{"formula": "SrPt₃Al₂", "sg": "P6/mmm, #191", "xc": "PBEsol + SOC", "relative increase in electrical resistivity with temperature at room temperature [% per K]": 0.36, "resistivity ρ at T = 77 K [μΩ-cm]": 2.5, "8 nm wire resistivity at room temperature along the best of three axes [μΩ-cm]": 10, "current-weighted MFP at room temperature [nm]": 16, "Drude relaxation time at room temperature [fs]": 15, "κe (Wiedemann–Franz, 300 K) [W/mK]": 56}
{"formula": "Ir3Si", "sg": "I4/mcm", "xc": "r²SCAN", "relative increase in electrical resistivity with temperature at room temperature [% per K]": 0.36, "resistivity ρ at T = 77 K [μΩ-cm]": 12, "8 nm wire resistivity at room temperature along the best of three axes [μΩ-cm]": 82, "current-weighted MFP at room temperature [nm]": 3.0, "Drude relaxation time at room temperature [fs]": 9.3, "κe (Wiedemann–Franz, 300 K) [W/mK]": 9.3}
{"formula": "LaPd₂Si₂", "sg": "I4/mmm, #139", "xc": "r²SCAN", "relative increase in electrical resistivity with temperature at room temperature [% per K]": 0.36, "resistivity ρ at T = 77 K [μΩ-cm]": 3.0, "8 nm wire resistivity at room temperature along the best of three axes [μΩ-cm]": 18, "current-weighted MFP at room temperature [nm]": 7.6, "Drude relaxation time at room temperature [fs]": 10, "κe (Wiedemann–Franz, 300 K) [W/mK]": 42}
{"formula": "TiNb5Ir2", "sg": "P-4m2", "xc": "r²SCAN", "relative increase in electrical resistivity with temperature at room temperature [% per K]": 0.37, "resistivity ρ at T = 77 K [μΩ-cm]": 3.0, "8 nm wire resistivity at room temperature along the best of three axes [μΩ-cm]": 31, "current-weighted MFP at room temperature [nm]": 6.5, "Drude relaxation time at room temperature [fs]": 12, "κe (Wiedemann–Franz, 300 K) [W/mK]": 32}
{"formula": "Ca₂NiSi₃", "sg": "Fmmm, #69", "xc": "r²SCAN", "relative increase in electrical resistivity with temperature at room temperature [% per K]": 0.40, "resistivity ρ at T = 77 K [μΩ-cm]": 2.7, "8 nm wire resistivity at room temperature along the best of three axes [μΩ-cm]": 35, "current-weighted MFP at room temperature [nm]": 8.5, "Drude relaxation time at room temperature [fs]": 16, "κe (Wiedemann–Franz, 300 K) [W/mK]": 27}
{"formula": "LaBiS", "sg": "P4/nmm, #129", "xc": "r²SCAN", "relative increase in electrical resistivity with temperature at room temperature [% per K]": 0.35, "resistivity ρ at T = 77 K [μΩ-cm]": 2.8, "8 nm wire resistivity at room temperature along the best of three axes [μΩ-cm]": 39, "current-weighted MFP at room temperature [nm]": 20, "Drude relaxation time at room temperature [fs]": 13, "κe (Wiedemann–Franz, 300 K) [W/mK]": 50}
{"formula": "LaRh₂Ga₂", "sg": "P4/nmm, #129", "xc": "r²SCAN", "relative increase in electrical resistivity with temperature at room temperature [% per K]": 0.34, "resistivity ρ at T = 77 K [μΩ-cm]": 16, "8 nm wire resistivity at room temperature along the best of three axes [μΩ-cm]": 68, "current-weighted MFP at room temperature [nm]": 2.7, "Drude relaxation time at room temperature [fs]": 4.8, "κe (Wiedemann–Franz, 300 K) [W/mK]": 10}
{"formula": "TiTa₅Ir₂", "sg": "P-4m2, #115", "xc": "r²SCAN", "relative increase in electrical resistivity with temperature at room temperature [% per K]": 0.37, "resistivity ρ at T = 77 K [μΩ-cm]": 3.6, "8 nm wire resistivity at room temperature along the best of three axes [μΩ-cm]": 33, "current-weighted MFP at room temperature [nm]": 7.4, "Drude relaxation time at room temperature [fs]": 14, "κe (Wiedemann–Franz, 300 K) [W/mK]": 30}
{"formula": "Ca₂Ir₂Cu", "sg": "Immm, #71", "xc": "r²SCAN", "relative increase in electrical resistivity with temperature at room temperature [% per K]": 0.35, "resistivity ρ at T = 77 K [μΩ-cm]": 1.9, "8 nm wire resistivity at room temperature along the best of three axes [μΩ-cm]": 7.0, "current-weighted MFP at room temperature [nm]": 18, "Drude relaxation time at room temperature [fs]": 25, "κe (Wiedemann–Franz, 300 K) [W/mK]": 73}
{"formula": "La3Ga4Cl", "sg": "I4/mcm", "xc": "r²SCAN", "relative increase in electrical resistivity with temperature at room temperature [% per K]": 0.35, "resistivity ρ at T = 77 K [μΩ-cm]": 9.4, "8 nm wire resistivity at room temperature along the best of three axes [μΩ-cm]": 63, "current-weighted MFP at room temperature [nm]": 7.5, "Drude relaxation time at room temperature [fs]": 14, "κe (Wiedemann–Franz, 300 K) [W/mK]": 14}
{"formula": "NdRhSi₂", "sg": "Cmcm, #63", "xc": "r²SCAN", "relative increase in electrical resistivity with temperature at room temperature [% per K]": 0.37, "resistivity ρ at T = 77 K [μΩ-cm]": 5.1, "8 nm wire resistivity at room temperature along the best of three axes [μΩ-cm]": 29, "current-weighted MFP at room temperature [nm]": 4.5, "Drude relaxation time at room temperature [fs]": 6.4, "κe (Wiedemann–Franz, 300 K) [W/mK]": 23}
{"formula": "hcp Hf", "sg": "P63/mmc", "xc": "PBEsol + SOC", "relative increase in electrical resistivity with temperature at room temperature [% per K]": 0.35, "resistivity ρ at T = 77 K [μΩ-cm]": 6.9, "8 nm wire resistivity at room temperature along the best of three axes [μΩ-cm]": 46, "current-weighted MFP at room temperature [nm]": 4.6, "Drude relaxation time at room temperature [fs]": 8.7, "κe (Wiedemann–Franz, 300 K) [W/mK]": 22}